{"compound": "orthorhombic ordered Ba₀.₅Sr₀.₅PdSiGe₂", "space_group": "Amm2", "method": "SevenNet-0 (machine-learned potential)", "vt (polycrystal) [km/s]": 1.590, "θD from the mean sound velocity [K]": 194.6}